rhombohedral KLi6WO6 (potassium lithium tungsten oxide) (No. 166) by HSE06 → theoretical E_gap 1.78 eV